Computed values

compound, space group, system, functional, remark, result
InGaTe₂, P4/mmm, 6 GPa, r²SCAN+rVV10, -, density of electronic states g(E) within roughly 0.2 eV on either side of the Fermi level 0.401 states/eV per atom
ScHfRuFe, F4̄3m, -, MACE-MPA-0 (machine-learned potential), without LO-TO splitting, top zone-centre optical mode 236 1/cm